Computed values

| Formula | Space group | Functional | Remark | Total energy with respect to the Pnc2 structure [meV atom⁻¹] |
|---|---|---|---|---|
| vanadium oxytrifluoride | No. 113 | PET-OMAD-S (machine-learned potential) | doubtful: it includes the strain energy of another functional's geometry | -86.80 |
| aluminum tantalate | No. 13 | SevenNet-0 (machine-learned potential) | - | -32.85 |